Simulation summary

1. Sn2HgSeTe2 [I4/mmm]: SevenNet-l3i5 (machine-learned potential) mean atomic volume 31.0 A^3/atom
2. zinc dibromide [I$\bar{4}$2d]: PBEsol electron band mass 0.34 m₀